Calculated properties

* Mg6 S1 Se1 Te4 (P3m1, trigonal), [0001]–[11-20] shear strain: +3.38%: HSE calculated energy band gap 2.64 eV